First-principles data

| Crystal | Space group | Case | Method | Remark | E$_{surf}$ [J/m2] |
|---|---|---|---|---|---|
| GdBiTe$_{3}$ | R3m, no. 160 | (11$\bar{2}$0) surface plane | r2SCAN+rVV10 | - | 0.71 |
| Ti$_{2}$NbBi | P4$_{2}$/mmc, no. 131 | (201) surface plane | r²SCAN | - | 1.50 |
| Fe$_{4}$Ni$_{5}$Zn | Pmmm, no. 47 | (001) surface plane | r²SCAN | - | 1.96 |
| Ga$_{2}$As$_{2}$Te$_{5}$ | C2/m, no. 12 | (001) surface plane | r2SCAN+rVV10 | - | 0.15 |
| DyPtSi | Pnma, no. 62 | (201) surface plane | r²SCAN | - | 1.51 |
| Mn$_{3}$Ni$_{7}$Ge$_{2}$ | I4/mmm, no. 139 | (001) surface plane | r²SCAN | - | 1.87 |
| K$_{2}$Si$_{2}$S$_{5}$ | C2/c, no. 15 | (100) surface plane | r2SCAN+rVV10 | - | 0.23 |
| CaCu2Al3 | P6/mmm | (30-31) surface | r²SCAN | - | 1.29 |
| NaBaNb$_{2}$O$_{6}$ | P4/mmm, no. 123 | (101) surface plane | r²SCAN | - | 1.23 |
| Ge$_{5}$Te$_{6}$ | R$\bar{3}$, no. 148 | (0001) surface plane | r²SCAN | - | 0.11 |
| ordered YMg$_{1.5}$Zn$_{1.5}$ | R3m, no. 160 | (11$\bar{2}$3) surface plane | r²SCAN | - | 1.19 |
| Zn$_{2}$SnSe$_{4}$ | I$\bar{4}$2m, no. 121 | (103) surface plane | r²SCAN | - | 0.46 |
| CuBeGaSe$_{3}$ | Cc, no. 9 | (101) surface plane | r²SCAN | - | 0.43 |
| Ti$_{3}$Zn$_{2}$Al$_{2}$ | I4/mmm, no. 139 | (001) surface plane | r²SCAN | - | 1.36 |
| omega-Hf | - | (21$\bar{3}$0) surface plane | r²SCAN | - | 2.18 |
| SrAu$_{2}$SiSe$_{4}$ | C222$_{1}$, no. 20 | (021) surface plane | r2SCAN+rVV10 | may be polar | 0.55 |
| Pd$_{2}$NbAl | Fm$\bar{3}$m, no. 225 | (211) surface plane | r²SCAN | - | 1.88 |
| ordered TbSe$_{0.5}$S$_{0.5}$ | R3m, no. 160 | (02$\bar{2}$1) surface plane | r²SCAN | - | 1.13 |
| ThCo2Ni3 | Cmmm | (041) surface | r²SCAN | - | 2.10 |
| PON | I212121 | (100) surface | r2SCAN+rVV10 | - | 1.42 |
| PbIn$_{2}$S$_{4}$ | Pnma, no. 62 | (301) surface plane | r2SCAN+rVV10 | - | 0.63 |
| AuAlTe$_{2}$ | Ibam, no. 72 | (010) surface plane | r2SCAN+rVV10 | - | 0.18 |
| AlGeTe$_{3}$ | P$\bar{3}$1m, no. 162 | (10$\bar{1}$3) surface plane | r2SCAN+rVV10 | - | 0.24 |
| La2Rh6B | Fm-3m | (111) surface | r²SCAN | - | 1.55 |